DFT results

Ir2Sn2SeS [Pc], 2 + 2 superlattice / AM05 (remark: doubtful: it includes the strain energy of another functional's geometry) / ΔEf -0.4 eV/atom